Simulation summary

PBEsol+DMFT at 600 K gives Al3 H4 Ni1 O8 (#31) (double counting: following, kelvin: 600) a proportion of states on the magnetic ions at that gap's poorer edge of 46 %.
PBEsol+DMFT at 600 K gives spinel cobalt rhodite (double counting: following, bands: pbesol, kelvin: 600) a proportion of states on the magnetic ions at that gap's poorer edge of 11 %.
PBEsol+DMFT at 600 K predicts that FeO (I-4m2) (double counting: following, bands: pbesol, kelvin: 600) has a proportion of states on the magnetic ions at that gap's poorer edge of 0.00 %.